When one Zn atom on free-standing monolayer 1H-MoS2 with a 21.8° tilt boundary of pentagons and heptagons, with Mo-Mo bonds (where it lands, in a periodic sheet of 120 atoms) is calculated with HSE06+rVV10 on r2SCAN+rVV10 geometries (remark: the cell has a second, opposite boundary), the top filled electronic level, measured from the vacuum level on the side where the atom sits is -5.74 eV and the LUMO level, with the atom-side vacuum level as zero is -5.10 eV.
We ran HSE06+rVV10 on r2SCAN+rVV10 geometries on single K atom on S-deficient freestanding monolayer 1T-SnS₂, with a closest pair of S atoms removed from the top and bottom surfaces (adsorption site, 46-atom periodic sheet) and found that its top filled electronic level, measured from the vacuum level on the side where the atom sits is -5.02 eV and its LUMO level, with the atom-side vacuum level as zero is -4.25 eV.
We ran HSE06+rVV10 on r2SCAN+rVV10 geometries on one In atom on suspended single-layer 1H-WSe₂ with a pair of neighbouring V_Se in the upper face (relaxed adsorption geometry, approach from above, periodic sheet of 79 atoms) and found that its top filled electronic level, measured from the vacuum level on the side where the atom sits is -4.97 eV and its LUMO level, with the atom-side vacuum level as zero is -4.04 eV.
We ran r2SCAN+rVV10 on one Hf atom on free-standing monolayer 1T-HfS2 with one S vacancy in the upper face (where it lands from above, in a periodic sheet of 47 atoms) and found that its top filled electronic level, measured from the vacuum level on the side where the atom sits is -4.95 eV and its LUMO level, with the atom-side vacuum level as zero is -4.54 eV.
When one Hf atom on free-standing pristine monolayer 1T-ZrS2 (where it lands, in a periodic sheet of 48 atoms) is calculated with HSE06+rVV10 on r2SCAN+rVV10 geometries, the top filled electronic level, measured from the vacuum level on the side where the atom sits is -5.22 eV and the LUMO level, with the atom-side vacuum level as zero is -4.56 eV.
When free-standing monolayer h-BN with a single B vacancy (71-atom supercell of the sheet) is calculated with r2SCAN+rVV10, the E_HOMO vs. vacuum is -6.07 eV and the absolute LUMO level on the vacuum scale is -4.80 eV.
When individual In atom on a free-standing 1H-MoTe₂ membrane with a single-atom Mo vacancy (adsorption site, 62-atom periodic sheet) is calculated with r2SCAN+rVV10, the top filled electronic level, measured from the vacuum level on the side where the atom sits is -4.66 eV and the LUMO level, with the atom-side vacuum level as zero is -4.29 eV.
When single Mg atom on freestanding pristine monolayer 1T-HfSe₂ (adsorption site, 48-atom periodic sheet) is calculated with r2SCAN+rVV10 (remark: the spin state depends on the k-mesh), the top filled electronic level, measured from the vacuum level on the side where the atom sits is -4.47 eV and the LUMO level, with the atom-side vacuum level as zero is -4.40 eV.